tetragonal MnAs2O4 (space group P4_2/mbc, No. 135) by hybrid DFT (HSE06) => calculated band gap E_g 3.25 eV
CrV3O8 (space group P1) by r²SCAN+U => calculated band gap E_g 0.37 eV
monoclinic CoTi2WN5 (space group Cm, No. 8) by DFT (r2SCAN) => calculated band gap E_g 0.00 eV
AsSe2 (space group P21) by r²SCAN+rVV10 => calculated band gap E_g 0.90 eV
monoclinic sodium tetrahydrogallate (space group P2_1/c, No. 14) by hybrid DFT (HSE06) => calculated band gap E_g 2.83 eV
triclinic Cu2C3S3 (space group P-1, No. 2) by DFT (r2SCAN) => calculated band gap E_g 0.00 eV
tetragonal SrAg2Se2 (space group I4_1/amd, No. 141) by DFT (r2SCAN) => calculated band gap E_g 2.12 eV
cubic PbPtSe (space group P2_13, No. 198) by DFT (r2SCAN) => calculated band gap E_g 0.00 eV
monoclinic CsAgFeCrV2O9 (space group P2_1/m, No. 11) by hybrid DFT (HSE06) => calculated band gap E_g 2.93 eV
SnRu2Se4 (space group P63/mmc) by r²SCAN+rVV10 => calculated band gap E_g 0.00 eV
Y2ZrGeSe6 (space group Cm) by r²SCAN+rVV10 => calculated band gap E_g 0.00 eV
MnFe3B8 (space group Pm) by DFT (r2SCAN) => calculated band gap E_g 0.00 eV
tetragonal YSnVS5 (space group P4/nmm, No. 129) by r²SCAN+rVV10 => calculated band gap E_g 0.00 eV
orthorhombic Ta4Si (space group Ccce, No. 68) by DFT (r2SCAN) => calculated band gap E_g 0.00 eV
Li4CrSi5N10 (space group Cm) by hybrid DFT (HSE06) => calculated band gap E_g 2.50 eV
Li2B3O4N (space group Cmc21) by r²SCANh => calculated band gap E_g 8.00 eV